orthorhombic Sc3Se2 (Pnma), In-on-Sc substitution (site 2 of 3), 1 in 24 by PBEsol => density of states N(E) averaged over approximately EF ± 0.4 eV 0.648 states/eV per atom
hexagonal Ag3Al2Au3 (P-62m), Hg-on-Au substitution, 1 in 9 by r2SCAN+SOC => density of states N(E) averaged over approximately EF ± 0.4 eV 0.219 states/eV per atom
tetragonal AsTi3 (I-4) by LDA => density of states N(E) averaged over approximately EF ± 0.4 eV 0.951 states/eV per atom
Ta5CN4 (P-6m2), neutral C vacancy, 40-atom cell by r2SCAN-L => density of states N(E) averaged over approximately EF ± 0.4 eV 0.246 states/eV per atom
hexagonal close-packed titanium by LDA => density of states N(E) averaged over approximately EF ± 0.4 eV 1.396 states/eV per atom
triclinic Ag2Pt4SSe7 (P1), middle pair by GFN1-xTB (tight binding) => density of states N(E) averaged over approximately EF ± 0.4 eV 0.492 states/eV per atom, E_int of the pair (< 0 for attraction) 0.005 eV
monoclinic Al3Si2Y2 (C2/m) by r2SCAN+SOC => density of states N(E) averaged over approximately EF ± 0.4 eV 0.272 states/eV per atom
monoclinic MoSe8Ta2W (Pm) by BEEF-vdW => density of states N(E) averaged over approximately EF ± 0.4 eV 0.377 states/eV per atom